According to vdW-DF2, Ge$_{8}$HfIr$_{6}$Zr (#8) (remark: doubtful: it includes the strain energy of another functional's geometry) has an energy of mixing from ZrIr3Ge4 and HfIr3Ge4 in the Pm structure of 0.305 meV/atom.